Relaxed structures from a DFT study of the gas-phase protolysis Cu(P(CH3)3)Cp + CH3OH → Cu(P(CH3)3)(CH3O) + CpH

They can include metastable forms and fragments. Learned potentials proposed many of the starting structures.

A free molecule (4 C, 1 Cu, 12 H, 1 O and 1 P atoms, singlet), relaxed in ωB97X-D3(BJ):
19
pbc="F F F"
Cu 1.084 -0.633 -0.49
C 3.383 -2.291 -0.108
H 3.855 -1.684 0.696
H 2.856 -3.13 0.398
H 4.216 -2.748 -0.684
O 2.561 -1.549 -0.95
C -0.439 2.096 0.759
H 0.072 1.932 1.719
H -1.395 2.612 0.939
H 0.205 2.73 0.134
P -0.698 0.497 -0.07
C -1.688 0.946 -1.528
H -2.584 1.518 -1.243
H -1.075 1.549 -2.214
H -1.993 0.032 -2.058
C -1.908 -0.333 1.007
H -1.439 -0.565 1.974
H -2.793 0.3 1.174
H -2.219 -1.279 0.543

The products' complex (9 C, 1 Cu, 18 H, 1 O and 1 P atoms, singlet), relaxed in ωB97X-D3(BJ):
30
pbc="F F F"
Cu 0.32 -0.3 0.511
C 2.078 -0.094 -2.307
H 2.161 0.245 -3.351
H 2.531 -1.092 -2.21
H 2.606 0.597 -1.634
P 0.352 -0.144 -1.742
C -0.477 -1.217 -2.961
H -0.31 -0.866 -3.992
H -0.097 -2.245 -2.868
H -1.559 -1.233 -2.759
C -0.253 1.52 -2.148
H 0.273 2.216 -1.477
H -1.331 1.583 -1.938
H -0.068 1.784 -3.201
C -0.26 -1.029 2.321
H 0.645 -1.318 2.862
C -0.864 -1.768 1.302
H -0.514 -2.725 0.908
C -2.243 -1.252 1.121
H -2.94 -1.619 0.363
C -2.477 -0.263 2.005
H -3.396 0.322 2.085
C -1.272 -0.052 2.886
H -1.503 -0.3 3.94
C 1.907 1.652 1.9
H 2.57 0.911 2.403
H 2.507 2.581 1.787
H 1.105 1.895 2.637
O 1.424 1.217 0.674
H -0.917 0.993 2.882
